compound, symmetry, system, method, remark, result
ZnMgSi2As4, I-4, "(101) slab, As-terminated, with Zn beneath and, on the other side, Mg-terminated, with As beneath", r2SCAN, -, mean surface energy 0.96 J/m²; mean tensile surface stress averaged over directions 2.0 N/m
Gd3Nb0.7Sb0.3O7, Cmcm, configurationally random alloy, r2SCAN, "The cell didn't keep the structure that is given, since the atoms of one kind of site moved 0.22 Å together, so its values are those of a distorted form", mixing energy -1.8 meV/atom; interaction parameter -0.092 eV per shared site; net spin moment 0.00 μB/atom; density 7.51 g/cm³; volume above Vegard's law 0.7 %
MoS2, -, "Zn interstitial migration, bulk 2H, q=0", HSE06, this method missed its lab check, migration barrier (within the (0 0 1) plane) 0.94 eV
CdMg2Te3, Cc, "(33-1) slab, CdMg2Te3-terminated, with CdMg2Te3 beneath, from the bulk band edges", HSE06, -, electron affinity 3.46 eV
NaRhZrO4, Imma, Rh on Na's site, r²SCAN with HSE06 band edges, further charges may be stable, zero phonon line (hole capture at charge 0) 1.59 eV; relaxation energy (hole capture at charge 0) 0.75 eV; mean phonon energy (hole capture at charge 0) 36 meV; lower bound on the Huang Rhys factor (hole capture at charge 0) 20.7; classical barrier to nonradiative capture (hole capture at charge 0) 0.24 eV; emission peak if radiative (hole capture at charge 0) 0.85 eV
LiSCN, Pnma, "(111) slab, terminated by a half layer of N, with C beneath", r2SCAN, -, outer atoms move out from slab middle (N) -0.37 Å
4H-SiC, -, complex formed by a P dopant on a Si site and a F interstitial defect, HSE06, shallow levels aren't counted, highest stable charge 2 e; lowest stable charge 0 e
Ga2SbAs, I-42d, "(101) surface, ending in half a plane of Sb over Ga, from the bulk band edges", r²SCAN+rVV10, -, ionization potential 4.56 eV
PdTl2Se2, Pbam, "(010) slab, Tl-terminated, with Se beneath", r²SCAN+rVV10, -, surface energy 0.38 J/m2
Al2CaO4-II, -, "Ho dopant on a Ca site, site 4e at 0.47 0.24 0.15, in the growth that favours it most", r²SCAN with HSE06 band edges, further charges may be stable, formation energy with Fermi level at valence band top (charge +1) -3.94 eV; formation energy with Fermi level at valence band top (charge 0) 1.86 eV; formation energy with Fermi level at valence band top (charge -1) 8.57 eV
alpha-Al2O3, -, complex formed by a Si dopant on an Al site and a Zn dopant on an Al site, HSE06, -, binding energy (positive if they attract) (Si_Al(+1) + Zn_Al(+1) → Si_Al–Zn_Al(+2)) -0.16 eV; binding energy (positive if they attract) (Si_Al(+1) + Zn_Al(0) → Si_Al–Zn_Al(+1)) 0.16 eV; binding energy (positive if they attract) (Si_Al(+1) + Zn_Al(-1) → Si_Al–Zn_Al(0)) 0.62 eV; binding energy (positive if they attract) (Si_Al(-1) + Zn_Al(-1) → Si_Al–Zn_Al(-2)) -0.05 eV
weberite-type TaLa3O7, -, "(110) slab, terminated by a half layer of O, with O beneath, from the bulk band edges", r2SCAN, -, ionization potential 5.67 eV
Er2Ge2O7, P41212, "O vacancy, site 8b at 0.03 0.08 0.87", DD-RSH-CAM, further charges may be stable; 4f levels left out, transition level above valence band (+2/0) 4.29 eV; transition level below conduction band (+2/0) 3.26 eV
HgNa2O2, I4/mmm, O self-interstitial, r²SCAN with HSE06 band edges, -, unpaired electrons (charge 0) 0.00; unpaired electrons (charge -1) 1; unpaired electrons (charge -2) 0.00
GeS2, I-42d, "Co dopant on a Ge site, in the growth that favours it most", r²SCAN with HSE06 band edges, -, formation energy with Fermi level in mid gap 1.27 eV
MgZnS2, Pmc21, interstitial S, HSE06, -, transition level above valence band (+2/+1) 0.33 eV; transition level below conduction band (+2/+1) 3.55 eV; transition level above valence band (+1/0) 0.47 eV; transition level below conduction band (+1/0) 3.41 eV; transition level above valence band (0/-2) 3.06 eV; transition level below conduction band (0/-2) 0.83 eV
tetragonal Ni2BaP4, -, "interchange of one Ba atom and one Ni atom, charge: 0", r2SCAN, "ends as another defect, in which an exchanged atom lies far from the site that it was given", energy to exchange two nearby atoms 5.35 eV
Y2O2CN2, P63/mmc, "(10-10) slab, terminated by a half layer of CN2, with YO beneath, from the bulk band edges", HSE06, -, electron affinity 1.49 eV
In2Au, P21/m, "(001) slab, In-terminated, with Au beneath", r2SCAN, -, work function 4.25 eV
monoclinic ZrO2, P21/c, complex formed by a Mg dopant on a Zr site and an Y dopant on a Zr site, HSE06, the host may rearrange around Mg_Zr–Y_Zr(+2); shallow levels aren't counted, highest stable charge 2 e
In3ZnSr4, P4/mmm, "(100) slab, terminated by a half layer of Sr, with ZnIn3 beneath", r2SCAN, -, tensile surface stress averaged over directions 0.4 N/m
CaPdP2O7, Imma, La on Ca's site, DD-RSH-CAM, -, transition level above valence band (+1/0) 3.56 eV; transition level below conduction band (+1/0) 1.48 eV
V0.25Ru0.75O2, P42/mnm, configurationally random alloy, r²SCAN+U, -, mean sizes of spin moments in atomic spheres (Ru) 0.89 μB; mean sizes of spin moments in atomic spheres (V) 0.89 μB
W3Mo, P4/mmm, "(001) surface, ending in half a plane of WMo over 2 W", r2SCAN, -, tensile surface stress averaged over directions 2.4 N/m